Simulation summary

crystal, space group, system, theory, remark, result
HfPdGeSi, #31, in the TiPdGeSi lattice, GGA-PBEsol, without LO-TO splitting, highest-frequency Γ mode without LO–TO splitting 391 cm^-1
ordered Ta2W0.5Mo0.5Cu, #38, -, PET-OMAD-S (machine-learned potential), -, bulk modulus 204 GPa
ordered AlP0.25As0.5Sb0.25, #160, -, GGA-PBEsol, -, volume per atom 23.7 Å^3/atom
SnSi2, P3m1, "+3.6% biaxial strain in the (0001) plane, other dimensions held", r²SCAN0, -, calculated minimum vertical band gap 1.123 eV
Cr2SiMoC4, #156, -, GGA-PBEsol, -, formation enthalpy 0.39 eV/atom
Hf2As3S, #99, -, r²SCAN, -, (ρλ)_c 274.8 10⁻¹⁶ Ω m²
MgIr2In, P4/mmm, -, LDA, -, formation enthalpy -0.26 eV/atom
Ti2Rh2Co3Ni, #69, "ε_[001] = +1.2%, uniaxial", r²SCAN, without LO-TO splitting, highest-frequency Γ mode without LO–TO splitting 288 cm^-1
ordered Al0.5In0.25Ga0.25P0.25Sb0.75, #38, -, HISS+SOC, -, volume per atom 27.8 Å^3/atom
ordered AlSb0.6As0.4, #8, ε_biax = +0.75% in the (001) plane, GGA-PBEsol, without LO-TO splitting, highest-frequency Γ mode without LO–TO splitting 339 cm^-1
Ba4As9P3, P1, -, GGA-PBEsol, doubtful, "relative permittivity εr (electronic contribution, averaged over directions) 12.89; n_avg (long-wavelength limit, mean over directions) 3.591"
ScCo3Al4, #229, -, MS-B86bl, -, net spin moment 0.21 μ_B/atom
LiHfIrGe, #216, "[001], [110] shear strain component = +4.5%", GGA-PBEsol, without LO-TO splitting, highest-frequency Γ mode without LO–TO splitting 429 cm^-1
MgGeZn2O4, #25, in the MgSnZn2O4 lattice, B1WC, -, calculated energy gap 2.57 eV
Pt2Zn2Sn, #164, -, SevenNet-0 (machine-learned potential), without LO-TO splitting, highest-frequency Γ mode without LO–TO splitting 183 cm^-1
Sc6YGaO12, #148, -, r²SCAN+D3(BJ), -, volume per atom 11.9 Å^3/atom
LaCl2I, R-3m, -, HSE06+D3(BJ), without LO-TO splitting, highest-frequency Γ mode without LO–TO splitting 270 cm^-1
ordered CsNa1.5Li0.5As0.5P0.5, #6, -, HSE, -, volume per atom 31.4 Å^3/atom
RbSc2Cl7, Cmmm, -, r²SCAN+D3(BJ)-ATM, -, formation enthalpy -2.41 eV/atom
CuSn2, #225, -, HSE, without LO-TO splitting, highest-frequency Γ mode without LO–TO splitting 126 cm^-1
ordered Si0.5Ge0.375Sn0.125, #8, ε_biax = -2% in the (001) plane, HSEsol, doubtful, calculated energy gap 0.23 eV
Mg2Ti2Zr, I4/mmm, -, PET-OMAD-S (machine-learned potential), doubtful: it relaxed to a cell whose proportions differ from the given one's by over 8%, bulk modulus 63 GPa
CoIr3Sb4Se4, R3, -, GGA-PBEsol, -, conduction-band effective mass 0.37 m₀
Al3TiRh4, #123, -, HSE, -, calculated energy gap 0.00 eV
TaPd5, #65, ε_biax = +0.8% in the (010) plane, optB88-vdW, -, electronic DOS in a window of about ±0.2 eV centered on the Fermi energy 0.526 states/eV per atom
Hf2TaSe4Te2, P3m1, +1% uniaxial strain along [1-100], r²SCAN+D3(BJ), -, unit cell dimension a 3.758 Å; c-axis lattice parameter 19.24 Å; mass density 7.871 g/cc; mean nearest-neighbor separation 2.688 Å; shortest center-to-vertex distance in the Hf coordination polyhedron 2.639 Å; maximum first-shell bond length around hafnium 2.871 Å
NbMo5, #10, -, r²SCAN+SOC, -, electronic DOS in a window of about ±0.4 eV centered on the Fermi energy 0.515 states/eV per atom
palladium(IV) oxide, #186, -, PBEsol+DMFT, -, largest lasting magnetic moment of any d shell in the paramagnetic regime 0.012 Bohr magnetons; max. instantaneous d moment 1.116 Bohr magnetons
AgCuAl2Te4, I-4, +2% biaxial strain in the (100) plane, GGA-PBEsol, without LO-TO splitting, highest-frequency Γ mode without LO–TO splitting 312 cm^-1
LiCo2GaSe4, #121, -, GGA-PBEsol, -, calculated energy gap 0.20 eV
TiSn3C4, #160, -, revTPSS, -, calculated energy gap 0.93 eV
Ti2CoIr2CuGa2, P-4m2, -, HSE, -, net spin moment 0.17 μ_B/atom